Calculated properties

1. slab of Ge(111) whose top-layer atoms are each capped with one H, etch step (*Ge)SiF3 + HF(g) + H2O(g) → *GeH + H2O(g) + SiF4(g) (HF breaking the last Si-Ge back bond, with H2O as the proton's relay), 1.25 nm² cell: HSE06-D3(BJ)//r²SCAN+rVV10 with a ωB97M-V cluster correction (remark: r2SCAN+rVV10 missed its lab check on barriers; other bonds change too) Ea (from the adsorbed state) 1.27 eV, transition-state energy minus the sum of the isolated reactant energies 0.56 eV, ΔE‡_rev (adsorbed products → TS) 2.05 eV
2. otherwise H-terminated Si(110), reaction Ge2H5* + H* → GeH2* + GeH4(g) (elimination from an adsorbed fragment; the group's GeH3 leaves with the other site's H, and its Ge atom bonds to that site) at two bonded surface atoms (Si-Ge2H5 and Si-H), 1.25 nm² cell: r²SCAN+rVV10 (remark: not checked against measurements; a higher saddle may lie on the way; the saddle covers only part of the step) energy barrier 2.75 eV, ΔE‡_rev (adsorbed products → TS) 1.03 eV